Task: estimate the r²SCAN+SOC result for the Lu-Sn compound LuSn2 [Cmcm, orthorhombic].
Answer: density of states within about 0.2 eV of the Fermi level 0.393 states/eV per atom

Q: What does MACE-MPA-0 (machine-learned potential) give for BaSr2La4O9 (barium strontium lanthanum oxide) [R3, rhombohedral]?
A: The elastic constant C44 is 11.87 GPa, the highest zone-centre vibration of the computed cell is 582.5 cm⁻¹, the energy of mixing from Ba3La4O9 and Sr3La4O9 in the R3 structure is -0.232 meV/atom, the Poisson's ratio (Hill average) is 0.381, the longitudinal speed of sound in a polycrystal is 4.560 km/s and the transverse speed of sound in a polycrystal is 2.002 km/s.

Task: estimate the HSE06 result for Cd2HgSeTe2 [Cmc21, orthorhombic].
Answer: lattice constant a 13.63 Å, lattice constant b 7.860 Å, lattice constant c 7.439 Å, density 6.330 g/cm³, mean distance to the nearest neighbour 2.723 Å and shortest distance between two atoms 2.661 Å

Task: estimate the HSE06 result for TlSbTeO6 [P312, trigonal].
Answer: theoretical widest gap near the Fermi level 2.956 eV and theoretical gap between filled and empty levels 2.956 eV

Task: estimate the PET-MAD-S 1.6 (machine-learned potential) result for Ge substituting for Al in Pt3Al [Pm-3m] (1 in 8).
Answer: substitution energy 1.94 eV

Task: estimate the revTPSS result for Ca3Ag3As2P [P-62m, hexagonal].
Answer: energy of formation -0.79 eV/atom

Q: What does HSE06 give for the neutral Pd_Ge defect in La3PdSn3Ge2 (lanthanum palladium tin germanide) [P31m, trigonal] (27-atom supercell, referenced to the pure elements) (remark: doubtful: it includes the strain energy of another functional's geometry)?
A: The defect formation energy is -1.01 eV.

Task: estimate the HSE06 result for a (10-10) film of Hf2ZnC (about 8 Å thick (on the ordered crystal's own axes), with In for the outermost Zn).
Answer: work function 3.96 eV